First-principles data

crystal & symmetry & system & functional & remark & result \\
\hline
gas-phase formation of Ti(SiH$_{3}$)Cl$_{3}$ and SiH$_{3}$Cl from TiCl$_{4}$ and Si$_{2}$H$_{6}$ by silylation & - & - & CCSD(T)//ωB97X-D3(BJ) & not checked against measurements & 298 K reaction enthalpy 68.1 kJ/mol \\
cymene adsorbed on Ru(10-15) & - & cymene: p-cymene & r2SCAN+rVV10//rev-vdW-DF2 & the same calculation in rev-vdW-DF2 missed its lab check & adsorption energy, with more negative values meaning stronger binding -3.42 eV; energy of formation from CH$_{4}$(g) and H$_{2}$(g) 6.43 eV \\
zinc-doped GaAs (F-43m) with a dopant concentration of 6.9×10²⁰ atoms/cm³ (3.12% of the gallium replaced) & - & neutral dopants arranged periodically, fixed undoped r2SCAN cell, without spin-orbit interaction & TASK on r2SCAN geometries & not checked against measurements & valence band maximum minus Fermi energy for the pristine crystal with an equal number of holes in the rigid-band picture 0.236 eV; electronic density of states at E$_{F}$ from the undoped band structure, held rigid with the same number of valence band holes 4.6e+21 per eV per cm³ \\
Si(001) 2x1 (rest of the surface covered with Cl) & - & reaction Br* + H* → HBr(g) (recombinative desorption) at the two atoms of one dimer (Si-Br and Si-H), cell area 2.36 nm² & HSE06-D3(BJ)//r2SCAN+rVV10 & not checked against measurements & ΔE$_{rxn}$ (to separated products) 3.11 eV; reaction energy (to the adsorbed products, before desorption) 2.39 eV; desorption energy of the gas-phase product 0.72 eV \\
gaseous triethoxoaluminium (Al(OEt)3) & - & C atom (bonded to 2 H, O and C; one of 3 alike), single molecule in vacuum & PBEsol ΔSCF on r2SCAN+rVV10 geometries & its lab check passed, but lacked some of these elements & C 1s XPS binding energy on the vacuum scale with single-line experimental calibration 292.03 eV; XPS chemical shift of C 1s vs. C bonded to 4 H in CH$_{4}$(g) 1.19 eV \\
OCH$_{2}$CF$_{3}$⁻ + TaCl$_{4}$ fragmentation channel in DEA to gaseous TaCl$_{4}$(OCH$_{2}$CF$_{3}$) & - & - & B2GP-PLYP-D3(BJ)//ωB97X-D3(BJ) & not checked against measurements & 0 K thermochemical limit for the reaction 1.73 eV \\
InGaZnO4 & P2/m & Li on Zn's site next to a vacancy of O, with its cations ordered, on the O site with 3 In + 1 Zn neighbours at a mean 2.12 Å, net spin 0 μB at charge +1 and 1 μB at charge 0, in a metastable form at charge +1 & r2SCAN + one-dimensional multiphonon theory with HSE06 coupling & one charge is never the lowest (negative U); one charge would lose its carrier to a band; such values missed their lab check badly, and real capture can be far faster & direct non-radiative multiphonon capture cross-section for holes at room temperature, defect initially in charge state 0 1.3e-19 cm² \\
O$_{2}$* -> 2 O* on Al-terminated RuAl(100) & - & - & optB88-vdW//rev-vdW-DF2 & the same calculation in rev-vdW-DF2 missed its lab check; it probably has a faster way to split; the saddle is mainly another motion than the bond's breaking & activation energy (E$_{a}$) relative to the adsorbed reactant state 0.05 eV; transition-state energy relative to the gas-phase reactant -3.55 eV \\